{"formula": "thermal ALD of Rh on Rh(111) from Rh(acac)(cod), then NH3, then H2", "case": "doses: 10 Pa for 2 s then 100 Pa for 10 s then 100 Pa for 10 s, with 5 s purges, acac: acetylacetonate, cod: 1,5-cyclooctadiene", "xc": "a mean-field microkinetic model on optB88-vdW//rev-vdW-DF2 (worse than guessing on published processes)", "remark": "this model missed its lab check; the model has no sink for the precursor's carbon, so any that stays limits growth; no growth of Rh, with solid C favoured; that may be false, as this functional puts deposition too far uphill", "net Rh growth per cycle (200 °C) [atoms/nm²]": 0.00}